Computed values

With DFT-HSE06, we obtain for CaH4Se2Br2 (C2/m) a mean atomic volume of 25.2 Å³/atom.